{"compound": "interstitial hydrogen in amorphous aluminum tin zinc oxide (Al:Sn:Zn = 1:2:4)", "system": "site-averaged value", "method": "HISS", "remark": "a learned potential made the glass; not checked against measurements; leaves out levels buried in the valence band, so may be too shallow; some of its traps are shallow in r2SCAN, and may ionise in a larger cell", "occupied single-particle defect level vs. conduction band minimum, q = -1, hydroxyl adjacent to two trapped electrons [eV]": -1.90}
{"compound": "interstitial hydrogen in amorphous indium tin zinc oxide (In:Sn:Zn = 4:1:1)", "system": "site-averaged value", "method": "r²SCAN", "remark": "a learned potential made the glass; not checked against measurements; leaves out levels buried in the valence band, so may be too shallow; some of its traps are shallow in r2SCAN, and may ionise in a larger cell", "occupied single-particle defect level vs. conduction band minimum, q = -1, hydroxyl adjacent to two trapped electrons [eV]": -0.09}
{"compound": "an O vacancy holding one H in amorphous In2O3 (in cells of 150 atoms)", "system": "mean over sites", "method": "HSE06 (relaxed in HSE06)", "remark": "a learned potential made the glass; not checked against measurements; leaves out levels buried in the valence band, so may be too shallow; some of its traps are shallow in r2SCAN, and may ionise in a larger cell", "occupied Kohn–Sham defect level relative to the CBM, q = -1 [eV]": -0.48}
{"compound": "interstitial H in amorphous In-Ta oxide (In:Ta = 5:1)", "system": "mean over sites", "method": "r²SCAN", "remark": "a learned potential made the glass; not checked against measurements; leaves out levels buried in the valence band, so may be too shallow; some of its traps are shallow in r2SCAN, and may ionise in a larger cell", "occupied single-particle defect level vs. conduction band minimum, q = -1, hydroxyl adjacent to two trapped electrons [eV]": -0.45}
{"compound": "interstitial H in non-crystalline In-Nb oxide of metal ratio In:Nb = 5:1", "system": "site-averaged value", "method": "r²SCAN", "remark": "a learned potential made the glass; not checked against measurements; leaves out levels buried in the valence band, so may be too shallow; some of its traps are shallow in r2SCAN, and may ionise in a larger cell", "occupied single-particle defect level vs. conduction band minimum, q = -1, hydroxyl adjacent to two trapped electrons [eV]": -0.76}
{"compound": "O-vacancy defect in an a-In-Ti-O film composition of In:Ti = 5:1 (atomic)", "system": "O site adjacent to 4 × In, average of 4 such sites", "method": "HSE06", "remark": "a learned potential made the glass; probably too shallow; leaves out levels buried in the valence band; some of its traps are shallow in r2SCAN, and may ionise in a larger cell", "occupied Kohn–Sham defect level relative to the CBM, q = 0 [eV]": -1.09}
{"compound": "one H atom captured in an O vacancy in a-InGaSnO_x (In:Ga:Sn = 1:1:1)", "system": "site-averaged value", "method": "DD-PBE0", "remark": "a learned potential made the glass; not checked against measurements; leaves out levels buried in the valence band, so may be too shallow; some of its traps are shallow in r2SCAN, and may ionise in a larger cell", "occupied Kohn–Sham defect level relative to the CBM, q = -1 [eV]": -1.55}
{"compound": "an O vacancy holding one H in amorphous In-Mg oxide (In:Mg = 5:1)", "system": "mean over sites", "method": "DD-PBE0", "remark": "a learned potential made the glass; not checked against measurements; only 6 of 12 sites gave a value; leaves out levels buried in the valence band, so may be too shallow; some of its traps are shallow in r2SCAN, and may ionise in a larger cell", "occupied Kohn–Sham defect level relative to the CBM, q = -1 [eV]": -1.24}